Mg1 P1 S1 Y1 (P3m1) by DFT-r2SCAN → volume 23.4 Å³ per atom
Cu1 Na5 O2 Te1 (P4/mmm) by DFT-PBEsol → volume 20.4 Å³ per atom
lead mercury oxide (PbHgO2) (Pnma) by DFT-HSE06 → computed least direct gap 2.97 eV
defect chalcopyrite ZnGa2Te4 (I-4), temperature: 300, bands: hse06, carriers: electrons, doping: 19 by perturbation theory (r2SCAN) → electronic permittivity, as AMSET was given it 9.1
defect chalcopyrite HgAl2Se4 (I-4) by DFT-r2SCAN (remark: without LO-TO splitting) → highest zone-center phonon 374 cm⁻¹
Li-Mg-In compound LiMgIn2 (I4/mmm) by DFT-r2SCAN → magnetic moment 0.00 μB per atom
lanthanum copper antimonide (La3Cu3Sb4) (I-43d) by a learned potential, quasi-harmonic to first order, on a structure that the potential relaxed and DFT didn't → thermal expansion along c at 300 K by a learned potential 12.3 10⁻⁶/K
B1 titanium carbide by r2SCAN, quasi-harmonic to first order → mean linear thermal expansion at 300 K by r2SCAN 5.9 10⁻⁶/K, mean linear thermal expansion from 300 to 1000 K by r2SCAN 7.5 10⁻⁶/K, mean Grüneisen parameter at 300 K by r2SCAN 1.62, thermal pressure coefficient at 300 K by r2SCAN 4.53 MPa/K; vs expt.: linear thermal expansion coefficient = 7.8 10⁻⁶/K (NaCl type, 283 to 373 K)
protactinium hydride (PaH2) (Fm-3m) by DFT-r2SCAN → computed band gap 0.00 eV
C1 F2 O1 Th2 (P-4m2) by DFT-HSE06 → formation energy -2.96 eV per atom
barium cadmium arsenide (Ba2Cd2As3) (C2/m) by DFT-HSE06 → computed least direct gap 0.67 eV
C2 N4 Th1 (I4/mcm) by r2SCAN, of the electrons alone, at long wavelengths → birefringence 0.751, refractive index 2.197
Li1 Nd3 S3 Se4 Si1 (P6_3) by DFT-HSE06 (remark: 4f levels left out) → computed least direct gap 3.26 eV
Ba3Ir(CN)3 (P63/m), temperature: 300 by Boltzmann equation in PET-OMat, on a structure that the potential relaxed and DFT didn't → share of the lattice thermal conductivity that is tunnelling between modes at 300 K by the Boltzmann equation in a learned potential 8 %, share of the heat-carrying phonons' scattering that is by four-phonon collisions at 300 K by the Boltzmann equation in a learned potential 16 %, free path beyond which half of the heat is carried at 300 K by the Boltzmann equation in a learned potential 27.3 nm
lanthanum magnesium arsenide (LaMg2As2) (P-3m1) by DFT-r2SCAN → density 4.65 g/cm³, energy above competing phases 10 meV/atom, cohesive energy 3.74 eV/atom, states at Fermi level 0.35 per eV per atom
barium aluminum germanide (BaAlGe) (P6_3/mmc) by DFT-r2SCAN → volume 28.4 Å³ per atom
C1 N1 Th2 (R-3m) by DFT-PBEsol → coherence length without defects 265 nm, product of λ and the phonons' mean square energy 516 meV², spread of the superconducting gap over the Fermi surface 37 %, London penetration depth without defects 52 nm, logarithmic mean energy of the phonons that couple 26.4 meV
Li-Mg-In compound LiMg2In2 (R-3m) by r2SCAN+rVV10 → density 4.32 g/cm³, energy above competing phases 121 meV/atom, cohesive energy 2.21 eV/atom, states at Fermi level 0.40 per eV per atom
zinc-blende BeSe (F-43m) by DFT-HSE06 → computed least direct gap 5.38 eV; vs expt.: smallest direct gap = 5.5 eV (zincblende, direct gap at zone centre)
H3 K1 Se10 Si4 (P-1) by r2SCAN+rVV10 → shear modulus 6.2 GPa, Young's modulus 15.6 GPa
potassium aluminum arsenide (KAlAs2) (Fmmm) by r2SCAN+rVV10 → density 3.30 g/cm³, cohesive energy 3.09 eV/atom, states at Fermi level 0.03 per eV per atom
potassium tin telluride (K2SnTe2) (Immm) by r2SCAN+rVV10 (remark: the magnetic order is undecided) → magnetic moment 0.14 μB per atom
hafnium beryllium arsenide (HfBeAs2) (P3m1) by DFT-r2SCAN → volume 18.9 Å³ per atom
thallium tantalum oxide (TlTaO3) (Pm-3m) by DFT-r2SCAN → density 10.88 g/cm³, cohesive energy 6.09 eV/atom
B1 Be2 Si1 Zr2 (Cmmm), spin polarization neglected by DFT-r2SCAN → density 5.02 g/cm³, cohesive energy 5.64 eV/atom, states at Fermi level 0.285 per eV per atom
Li-Pd-Bi compound Li4PdBi5 (P4/mmm) by r2SCAN+rVV10 → formation energy -0.35 eV per atom
Li2Br3O2(ClO2) (P-1) by DFT-r2SCAN → electronic permittivity 3.38
Cs1 I2 O4 Sb3 (P1) by DFT-r2SCAN → volume 27.1 Å³ per atom
Ca1 F4 N2 Th2 (I4/mmm), temperature: 300 by DFT-PBEsol → share of the heat-carrying phonons' scattering that is by four-phonon collisions at 300 K by the Boltzmann equation in PBEsol 9 %, free path beyond which half of the heat is carried at 300 K by the Boltzmann equation in PBEsol 6.6 nm
Sr-Pt-Bi compound SrPtBi (Pnma) by r2SCAN+rVV10 → density 10.63 g/cm³, energy above competing phases -30 meV/atom, cohesive energy 4.41 eV/atom, states at Fermi level 0.49 per eV per atom
potassium nickel sulfide (KNi2S3) (R-3m) by DFT-r2SCAN → computed band gap 0.53 eV
sodium lithium zirconium fluoride (NaLiZrF6) (P-31m) by DFT-r2SCAN → formation energy -3.65 eV per atom